Calculated properties

the (1 0 1) LiIr₃O₆ surface in Pnnm, #58 was studied in r2SCAN meta-GGA, where its surface energy γ equals 1.34 J m-2.

Within r2SCAN meta-GGA, an isolated Cu solute atom in Ti₄CrC₅ in I4/m, #87 is found to have a dilute heat of solution of Cu of 2.47 eV, a Cu solution enthalpy at saturation of 2.47 eV, a change in crystal volume on incorporating a single copper impurity of 7.9 Å^3 and an enthalpy of solution at saturation relative to that from the pure element of 0.00 eV.

LaInSeS₂ in Pnma, #62 was studied in r²SCAN+rVV10, where its magnetization M equals 0.00 μB/atom.

Within r²SCAN+rVV10, Rb₂NaAsCl₆ in Fm-3m, #225 is found to have an average volume per atom of 27.3 Å^3/atom.

Within r2SCAN meta-GGA, TiV₄Ag in P4/nmm, #129 is found to have a ΔEf of 0.00 eV per atom.

the (0 1 0) potassium metatitanate surface in Cmce, #64 was studied in r2SCAN meta-GGA, where its surface energy γ equals 0.25 J m-2.

barium cyanamide in R-3m, #166 was studied in r²SCAN+rVV10, where its ΔEf equals -0.88 eV per atom. In the lab, BaCN2 (phase not stated) shows a formation enthalpy of -63.6 kcal/mol (298 K).

Within r2SCAN meta-GGA, the (0 0 1) W₃Al surface in P4/nmm, #129 (remark: on (001), O next to Al, H to W) is found to have an EFS(H₂O dissociation, adjacent fragments, r²SCAN) of -1.40 eV.